Q: What does rev-vdW-DF2//r2SCAN+rVV10 give for HfCl4 adsorbed on a full inhibitor layer of hexafluoroacetylacetone (enol) (bound by Hhfac → C5HO2F6* + ½ H2; 2.0 per nm²), less one molecule per cell, on bare W(110) (1.48 nm² cell) (remark: not checked against measurements)?
A: The molecular adsorption energy, E(surface + molecule) − E(surface) − E(molecule) is -2.04 eV.

Q: What does optB88-vdW//r2SCAN+rVV10 give for trichloro(cyclopentadienyl)hafnium adsorbed on a full inhibitor layer of acetic acid (bound by AcOH → C2H3O2* + ½ H2; 7.6 per nm²), less one molecule per cell, on clean ruthenium (0001) surface (1.57 nm² of surface per supercell) (remark: not checked against measurements)?
A: The molecular adsorption energy, E(surface + molecule) − E(surface) − E(molecule) is -0.57 eV.

Task: estimate the optB88-vdW//r2SCAN+rVV10 result for HfCl4 adsorbed on a full inhibitor layer of acetic acid (bound by AcOH → C2H3O* + O* + ½ H2; 3.9 per nm²) on clean molybdenum (110) surface (1.54 nm² of surface per supercell) (remark: not checked against measurements).
Answer: molecular adsorption energy, E(surface + molecule) − E(surface) − E(molecule) -1.68 eV

Q: What does HSE06-D3(BJ)//r2SCAN+rVV10 give for Mo(CO)6 adsorbed on a full inhibitor layer of hexafluoroacetylacetone (enol) (bound by Hhfac + NH2* → C5HO2F6* + NH3; 1.7 per nm²), less one molecule per cell, on amorphous Si3N4 with 4.3 NH2 and 4.3 NH per 100 Å² of surface (1.16 nm² of surface per supercell) (remark: not checked against measurements; one patch of a glass that a learned potential made; the slab has a lower form)?
A: The molecular adsorption energy, E(surface + molecule) − E(surface) − E(molecule) is -0.73 eV.

Q: What does ωB97M-V//r2SCAN+rVV10 give for tricarbonyl(2,3-dimethylbutadiene)ruthenium adsorbed on amorphous HfO2 with 6.7 OH per nm² (1.19 nm² cell) (remark: not checked against measurements; one patch of a glass that a learned potential made)?
A: The molecular adsorption energy, E(surface + molecule) − E(surface) − E(molecule) is -1.18 eV.

Task: estimate the rev-vdW-DF2//r2SCAN+rVV10 result for MoCl5 adsorbed on a full inhibitor layer of iodoethane (bound by EtI + H* → C2H5* + HI; 4.5 per nm²), less one molecule per cell, on amorphous Al2O3 film surface with an areal OH density of 7.2/nm² (1.11 nm² of surface per supercell) (remark: not checked against measurements; a better pose may have been missed; one patch of a glass that a learned potential made; the slab has a lower form).
Answer: molecular adsorption energy, E(surface + molecule) − E(surface) − E(molecule) -0.62 eV

Q: What does optB88-vdW//r2SCAN+rVV10 give for bis(cyclopentadienyl)ruthenium adsorbed on a full inhibitor layer of acetic acid (bound by AcOH + OH* → C2H3O2* + H2O; 0.7 per nm²) on methylated a-SiO2 slab modeling SiOCH, bearing 2.8 Si-CH3 groups and 1.4 OH groups per nm² (1.45 nm² of surface per supercell) (remark: not checked against measurements; one patch of a glass that a learned potential made; the slab may have a lower form)?
A: The molecular adsorption energy, E(surface + molecule) − E(surface) − E(molecule) is -0.73 eV.

Q: What does optB88-vdW//r2SCAN+rVV10 give for MoOCl4 adsorbed on a full inhibitor layer of butanethiol (bound by BuSH → C4H9S* + ½ H2; 5.6 per nm²) on clean TiN(100) (1.78 nm² of surface per supercell) (remark: not checked against measurements; its electronic state is in doubt; the adsorbed precursor is ionized, so this holds only at about one per cell; the reference layer relaxed to a lower form)?
A: The molecular adsorption energy, E(surface + molecule) − E(surface) − E(molecule) is -1.19 eV.

Task: estimate the HSE06-D3(BJ)//r2SCAN+rVV10 result for acetylacetone (enol) adsorbed on wurtzite-structure (B4) CoO(0001) with 5.7 bridging OH per nm², standing in for the native oxide of cobalt (1.40 nm² of surface per supercell) (remark: not checked against measurements).
Answer: molecular adsorption energy, E(surface + molecule) − E(surface) − E(molecule) -0.72 eV

Task: estimate the rev-vdW-DF2//r2SCAN+rVV10 result for HfCl4 adsorbed on a full inhibitor layer of butylphosphonic acid (bound by BuPO3H2 → PC4H10O3* + ½ H2; 5.4 per nm²), less one molecule per cell, on bare Cu(111) (1.48 nm² cell) (remark: not checked against measurements; the adsorbed precursor has a lower state, perhaps behind a barrier; the reference layer relaxed to a lower form).
Answer: molecular adsorption energy, E(surface + molecule) − E(surface) − E(molecule) -0.26 eV

Q: What does rev-vdW-DF2//r2SCAN+rVV10 give for bis(tert-butylimido)bis(dimethylamido)molybdenum adsorbed on amorphous Ta2O5 film surface with an areal OH density of 4.7/nm² (1.27 nm² of surface per supercell) (remark: not checked against measurements; a lower, reacted state exists; crowded by its periodic images; one patch of a glass that a learned potential made; the slab has a lower form)?
A: The molecular adsorption energy, E(surface + molecule) − E(surface) − E(molecule) is -1.61 eV.